Computed values

According to HSE06, C on O's site next to Ca on Zr's site in monoclinic ZrO2 (P21/c) (in its lowest form at each charge) (remark: not checked against measurements) has a relaxation volume at charge +4, Fermi level at the top of the valence band of 17.2 Å³, a charge-state +4 relaxation volume, Fermi level pinned to the conduction band edge of 14.9 Å³, a rate of change of the formation energy with equibiaxial tensile strain in (001), charge +4, Fermi level at the top of the valence band of -167 meV/% and a strain coefficient of the formation energy for uniaxial stress along [100], tension positive, charge state q = +4, EF = VBM of -74 meV/%.

At the HSE06 level, the Al–Mg complex (Al_Si–Mg_Si) in 4H-carborundum (global-minimum configuration found for each charge state) (remark: the spin is unsure; not checked against measurements) shows a relaxation volume of the defect with charge 0 of 11.1 Å³, a rate of change of formation energy with (001) in-plane biaxial tensile strain at charge 0 of -296 meV/%, a strain derivative of the defect formation energy for uniaxial stress along [100] (tensile strain positive), charge state 0, minimum over defect orientations of -120 meV/% and a strain derivative of the defect formation energy for uniaxial stress along [100] (tensile strain positive), charge state 0, maximum over defect orientations of -111 meV/%.